ZrGeSi$_{2}$O$_{8}$ in Pm, no. 6
functional: rigid-ion Morse (force field)
volume: 10 Å³/atom

Sn$_{2}$ZrTiO$_{6}$ in I4mm, no. 107
functional: DFT (PBEsol)
volume: 13 Å³/atom

AlIn5NAs5 in Pm
functional: DFT (PBEsol)
volume: 24 Å³/atom

Mo$_{2}$S$_{3}$Te in P3m1, no. 156
functional: rev-vdW-DF2
volume: 20 Å³/atom

MnFe$_{2}$Ni in C2/m, no. 12, +1% biaxial strain in the (001) plane
functional: DFT (PBEsol)
remark: doubtful
volume: 11 Å³/atom

TaNb2N3 in P21/m, +2% uniaxial strain along [001]
functional: DFT (r2SCAN)
volume: 11 Å³/atom

Zr$_{2}$HfO$_{6}$ in P-3m1, no. 164
functional: DFT (PBE)
volume: 11 Å³/atom

Ba$_{2}$ZrHfO$_{6}$ in P4/mmm, no. 123
functional: DFT (PBE)
volume: 15 Å³/atom